Simulation summary

When the (10-10) surface plane of hexagonal YNb2B6 (P6/mmm, hexagonal) (t_film = 9.4 Å) is calculated with r2SCAN+SOC (remark: doubtful: it includes the strain energy of another functional's geometry), the surface formation energy is 3.72 J/m².

When the (110) surface of LaPdGa4 (Cmcm) (4.2 Å film) is calculated with DFT-PBEsol, the surface formation energy is 1.15 J/m².

We ran DFT-r2SCAN on the (010) surface plane of orthorhombic SrAu2SiSe4 (I222, orthorhombic) (t_film = 19.3 Å) and found that its surface formation energy is 0.38 J/m².

When the (100) surface of IrZn8 (I4/mmm) (16.3 Å film) is calculated with HISS (remark: doubtful: it includes the strain energy of another functional's geometry), the surface formation energy is 1.00 J/m².

When the (10-10) surface plane of hexagonal TiNb2C (P6_3/mmc, hexagonal) (t_film = 10.6 Å) is calculated with DFT-HSE06 (remark: doubtful: it includes the strain energy of another functional's geometry), the surface formation energy is 2.72 J/m².

We ran DFT-PBEsol on the (11-20) surface plane of trigonal CsLiSnCl6 (P312, trigonal) (t_film = 9.8 Å) and found that its surface formation energy is 0.22 J/m².

When the (11-20) surface plane of hexagonal LuCuSi (P6_3/mmc, hexagonal) (t_film = 6.1 Å) is calculated with PET-MAD-S 1.6 (machine-learned potential), the surface formation energy is 1.84 J/m².

When the (001) surface of Co8In (I4/mmm) (3.6 Å film) is calculated with DFT-PBEsol, the surface formation energy is 2.37 J/m².